According to SG4, Hf4Nb2TiC7 (space group Imm2) has a N(E) within ~0.4 eV of E_F of 0.253 states/eV per atom.